DFT results

At the DFT (r2SCAN) level, beta-SnLi shows a unit-cell parameter a of 4.433 angstrom, a c-axis lattice parameter of 25.72 angstrom, a ρ of 4.954 g cm⁻³, a mean nearest-neighbor separation of 2.984 angstrom and a min. internuclear distance of 2.932 angstrom. In the lab, it shows a = 4.387, c = 25.511 Å (β). According to DFT-PBEsol, a neutral F monovacancy (next to 1 Cr and 1 Ni) in weberite CrNiNa2F7 (44-atom cell) (remark: not the ground state) has a total magnetization of the cell of 19 Bohr magnetons and a largest single-site spin moment (m_max) of 2.586 Bohr magnetons. At the DFT (r2SCAN) level, the orthorhombic Ru6NbTi5(001) surface (Immm) (19.5 Å film) shows a DOS near EF (about ±0.2 eV) of 0.489 states/eV per atom. At the hybrid DFT (HSE06) level, hexagonal CuY3GeS7 (P63) shows a computed widest band gap in the vicinity of the Fermi level of 2.903 eV and a computed energy gap between occupied and unoccupied states of 2.903 eV. Experiment gives it a band gap of 2.12 eV (hexagonal, approximate). At the r2SCAN+D3(BJ) level, the (001) facet of cubic CeO (cerium monoxide) (Fm-3m) (14.8 Å film) shows a workfunction of 2.4 eV. According to DFT-PBEsol, Ni substituting for Co (site 2 of 3) in RhCo7 (P-6m2) (1 in 21) has a unit-cell parameter a of 5.003 angstrom, a c-axis lattice parameter of 4.017 angstrom, an average of the 12 shortest interatomic distances from the doping site of 2.490 angstrom and a ΔV_atom/V_atom of -0.004 %. At the hybrid DFT (HSE06) level, the rhombohedral Ni2CoRu(10-10) surface (R-3m) (5.1 Å film) shows a magnetic moment of 1.3 μB/atom. According to DFT-PBEsol, the orthorhombic GaNi5Ir2(110) surface (Fmmm) (6.3 Å film) has a workfunction of 5.2 eV. At the DFT-PBEsol level, a neutral Cd monovacancy in tetragonal CdSnAs2 (cadmium tin arsenide) (P-4m2) (32-atom cell) shows a computed energy gap between occupied and unoccupied states of 0.000 eV. At the hybrid DFT (HSE06) level, Se-site P (site 1 of 2) in rhombohedral ZnCd3Se2Te2 (R3m) (1 in 8) shows a computed widest band gap in the vicinity of the Fermi level of 1.268 eV and a computed energy gap between occupied and unoccupied states of 0.000 eV. According to DFT-PBEsol, the orthorhombic Mo6W5V(001) surface (Immm) (6.6 Å film) has a workfunction of 4.9 eV. According to hybrid DFT (HSE06), tetragonal ZnRh2Ir (I-4m2) has a DOS near EF (about ±0.2 eV) of 0.503 states/eV per atom and an average electron speed at the Fermi level of 4.624 10⁵ m/s. According to SevenNet-l3i5 (machine-learned potential), trigonal Ta2FeBa3O9 (P-3m1) has a mean atomic volume of 14 Å^3/atom. According to DFT-PBEsol, hexagonal GaIrV (P-62m) (remark: without LO-TO splitting) has a highest Γ-point phonon frequency of 299 cm^-1. At the r2SCAN+rVV10 level, a neutral N interstitial in HfCo4Ag (F-43m) (24-atom cell) shows a DOS near EF (about ±0.4 eV) of 0.811 states/eV per atom, a spin polarization near the Fermi level of -52.58 %, a total magnetization of the cell of 21.35 Bohr magnetons and a largest single-site spin moment (m_max) of 1.797 Bohr magnetons. At the HSEsol level, the monoclinic IrSiTe(100) surface (P21/c) (17.3 Å film) shows a computed minimum vertical band gap of 1.169 eV.